First-principles data

Task: estimate the RPBE//rev-vdW-DF2 result for loss of the cyclo-CCHCHCHCH ligand from Mo(cyclo-CCHCHCHCH)(CO)2(NO)* to the Mo(110) surface, leaving Mo(CO)2(NO)* (remark: this method puts whole depositions too far uphill; a ligand is bound by another atom than usual).
Answer: reaction energy (each species adsorbed separately) -0.18 eV